With rev-vdW-DF2, we obtain for a 4-atom Sb cluster on α-cristobalite SiO2(101) with 4.9 F per nm² (unreacted with the surface) (remark: the same calculation in r2SCAN+rVV10 missed its lab check; the flat form isn't level) an energy of the heaped or upright form less the flat-lying form of -1.75 eV. Calculations on In_4/Gr (unreacted with the surface) with r2SCAN+rVV10 (remark: this method missed its lab check) yield an energy of the heaped or upright form less the flat-lying form of 0.42 eV. With r2SCAN+rVV10, we obtain for 4-atom Cu cluster on Cl-covered Si(100)-(2×1), each dimer atom bearing one Cl (unreacted with the surface) (remark: this method missed its lab check; an atom lies within the surface; rests on an intact structure that is metastable against reacting with the surface; the flat form isn't level) an energy of the heaped or upright form less the flat-lying form of -0.10 eV. Calculations on a supported Au_6 cluster on bare MgO(100) (unreacted with the surface) with HSE06+D3(BJ)//r2SCAN+rVV10 (remark: the same calculation in r2SCAN+rVV10 missed its lab check; a larger cell may hold a lower, longer shape; the flat form isn't level) yield an energy of the heaped or upright form less the flat-lying form of 0.15 eV. Calculations on Ir_4/hydroxylated α-Al2O3(0001) with 15.3 μ-OH per nm² (unreacted with the surface) with HSE06+D3(BJ)//r2SCAN+rVV10 (remark: the same calculation in r2SCAN+rVV10 missed its lab check; the flat form isn't level) yield an energy of the heaped or upright form less the flat-lying form of -0.68 eV. Calculations on a 6-atom Ag cluster on bare TiN(100) (unreacted with the surface) with GGA-PBEsol (remark: the same calculation in r2SCAN+rVV10 missed its lab check; a larger cell may hold a lower, longer shape) yield an energy of the heaped or upright form less the flat-lying form of 0.11 eV. With r2SCAN+rVV10, we obtain for the m-HfO2(-111)-supported Co_5 cluster (bare support) (unreacted with the surface) (remark: this method missed its lab check; the flat form isn't level) an energy of the heaped or upright form less the flat-lying form of -0.02 eV. With r2SCAN+rVV10, we obtain for a 4-atom Rh cluster on a free monolayer of MoS2, with one top S in 16 missing (unreacted with the surface) (remark: this method missed its lab check; rests on an intact structure that is metastable against reacting with the surface) an energy of the heaped or upright form less the flat-lying form of 0.15 eV. Calculations on Ru(0001)-supported Zn5 cluster (unreacted with the surface) with r2SCAN+rVV10 (remark: this method missed its lab check; a larger cell may hold a lower, longer shape; the program warned about an electronic state) yield an energy of the heaped or upright form less the flat-lying form of 0.70 eV. With r2SCAN+rVV10, we obtain for a 5-atom Sn cluster on W(110) (unreacted with the surface) (remark: this method missed its lab check) an energy of the heaped or upright form less the flat-lying form of 1.41 eV. Calculations on Al_6 on bare Ge(100)-p(2×2) featuring buckled surface dimers, no passivation (unreacted with the surface) with HSE06+D3(BJ)//r2SCAN+rVV10 (remark: the same calculation in r2SCAN+rVV10 missed its lab check; may include a change of the surface itself; an atom lies within the surface; a larger cell may hold a lower, longer shape; the flat form isn't level) yield an energy of the heaped or upright form less the flat-lying form of 0.43 eV. Calculations on Cu(100)-supported Ir5 cluster (unreacted with the surface) with GGA-PBEsol (remark: the same calculation in r2SCAN+rVV10 missed its lab check; a larger cell may hold a lower, longer shape) yield an energy of the heaped or upright form less the flat-lying form of 0.58 eV. With r2SCAN+rVV10, we obtain for a 3-atom Mo cluster on monolayer WSe2 (unreacted with the surface) (remark: this method missed its lab check; the flat form isn't level) an energy of the heaped or upright form less the flat-lying form of -0.16 eV. Calculations on Rh_6/ML-MoSe2 (ML = monolayer) (unreacted with the surface) with HSE06+D3(BJ)//r2SCAN+rVV10 (remark: the same calculation in r2SCAN+rVV10 missed its lab check; the flat form isn't level) yield an energy of the heaped or upright form less the flat-lying form of -0.53 eV. Calculations on a 3-atom Zn cluster on bare AlN(10-10) (unreacted with the surface) with r2SCAN+rVV10 (remark: this method missed its lab check; the flat form isn't level) yield an energy of the heaped or upright form less the flat-lying form of 0.37 eV. With rev-vdW-DF2, we obtain for a supported Ag_3 cluster on bare GaAs(110) (unreacted with the surface) (remark: the same calculation in r2SCAN+rVV10 missed its lab check; the program warned about an electronic state) an energy of the heaped or upright form less the flat-lying form of 1.06 eV. With GGA-PBEsol, we obtain for a 4-atom Ti cluster on bare W-terminated WC(0001) (unreacted with the surface) (remark: the same calculation in r2SCAN+rVV10 missed its lab check) an energy of the heaped or upright form less the flat-lying form of 2.60 eV. With RPBE, we obtain for a 5-atom Ta cluster on bare distorted cubic TaN(100) (unreacted with the surface) (remark: the same calculation in r2SCAN+rVV10 missed its lab check; rests on an intact structure that is metastable against reacting with the surface; a soft, vacancy-free slab, unlike the real crystal) an energy of the heaped or upright form less the flat-lying form of -0.08 eV. Calculations on a 3-atom Co cluster on monolayer 1T-HfS2 (unreacted with the surface) with r2SCAN+rVV10 (remark: this method missed its lab check; rests on an intact structure that is metastable against reacting with the surface) yield an energy of the heaped or upright form less the flat-lying form of 1.12 eV. With RPBE, we obtain for a supported Ir_4 cluster on bare TiC(100) (unreacted with the surface) (remark: the same calculation in r2SCAN+rVV10 missed its lab check) an energy of the heaped or upright form less the flat-lying form of 0.75 eV. Calculations on Ru2 adsorbed on single-layer 1T-PtSe2 (unreacted with the surface) with r2SCAN+rVV10 (remark: this method missed its lab check; rests on an intact structure that is metastable against reacting with the surface; its magnetic state differs between methods) yield an energy of the heaped or upright form less the flat-lying form of 0.53 eV. Calculations on a 4-atom Cu cluster on β-Si3N4(0001) with 6.0 Si-H and 6.0 NH per nm² (unreacted with the surface) with GGA-PBEsol (remark: the same calculation in r2SCAN+rVV10 missed its lab check; rests on an intact structure that is metastable against reacting with the surface; the flat form isn't level) yield an energy of the heaped or upright form less the flat-lying form of -0.20 eV. With r2SCAN+rVV10, we obtain for Co_4 on monolayer h-BN (unreacted with the surface) (remark: this method missed its lab check) an energy of the heaped or upright form less the flat-lying form of -0.61 eV. Calculations on a supported W_6 cluster on bare ZrN(100) (unreacted with the surface) with RPBE (remark: the same calculation in r2SCAN+rVV10 missed its lab check; the program warned about an electronic state) yield an energy of the heaped or upright form less the flat-lying form of -1.30 eV.